DFT results

Task: estimate the PBEsol result for PbGe3Sn2S2Se4 [Amm2].
Answer: electron effective mass 0.25 m_e

Task: estimate the HSE06 result for Ag2CsFrTe2 [P-3m1].
Answer: electron effective mass 0.13 m_e

Task: estimate the HSE06 result for AlGa2Sc2As5 [I-4m2].
Answer: electron effective mass 0.20 m_e

Q: What does PBEsol give for HfLu2MgO6 [R-3]?
A: The electron effective mass is 0.44 m_e.

Task: estimate the r²SCAN result for SnThK2S4 [P2/m].
Answer: electron effective mass 0.93 m_e

Q: What does LDA give for GaAsSiS [P3m1]?
A: The electron effective mass is 0.39 m_e.

Q: What does r²SCAN give for ordered Sc0.5In0.5N [P4/nmm]?
A: The electron effective mass is 0.35 m_e.

Q: What does WC give for IrCaLiH6 [F-43m]?
A: The electron effective mass is 0.50 m_e.

Q: What does PBEsol+D3(BJ) give for GaAl2As2Sb [Imm2]?
A: The electron effective mass is 0.35 m_e.

Task: estimate the r²SCAN result for ordered Cd0.75Hg0.25Se0.5S0.25Te0.25 [Cm].
Answer: electron effective mass 0.07 m_e

Q: What does r²SCAN give for ScCa2O3Cl [P4/nmm]?
A: The electron effective mass is 0.61 m_e.

Q: What does vdW-DF-cx give for LiTiPdAl [F-43m]?
A: The electron effective mass is 1.86 m_e.

Task: estimate the LDA result for In2GaN3 [P-3m1].
Answer: electron effective mass 0.23 m_e

Task: estimate the r²SCAN result for Ca3Sc4O9 [R-3].
Answer: electron effective mass 1.03 m_e

Q: What does WC give for Cd2GeTe4 [I-4]?
A: The electron effective mass is 0.08 m_e.

Task: estimate the r²SCAN result for ordered AlAs0.2Sb0.8 [I-4m2].
Answer: electron effective mass 0.23 m_e

Q: What does r²SCAN give for SrSiAs2 [I-42d]?
A: The electron effective mass is 0.39 m_e.

Q: What does r2SCAN+D3(BJ) give for SnZnMgO4 [Imma]?
A: The electron effective mass is 0.28 m_e.

Q: What does r²SCAN give for TlBa2AgI6 [R3] (remark: doubtful)?
A: The electron effective mass is 0.81 m_e.

Q: What does LDA give for SnZn6O8 [Fm-3m]?
A: The electron effective mass is 0.20 m_e.

Task: estimate the r²SCAN result for GaNbO4 [I-4] (remark: doubtful).
Answer: electron effective mass 0.81 m_e

Q: What does rev-vdW-DF2 give for ordered In0.5Al0.5As0.25Sb0.75 [Pmm2] (remark: doubtful: the gap is so narrow that the bands may be inverted)?
A: The electron effective mass is 0.03 m_e.

Q: What does PBEsol give for ordered In0.5Al0.5BP2 [Pmm2] (remark: doubtful)?
A: The electron effective mass is 0.47 m_e.

Q: What does mTASK give for ordered Zn0.5Cd0.5At2 [I-4] ((1+1) SL)?
A: The electron effective mass is 0.40 m_e.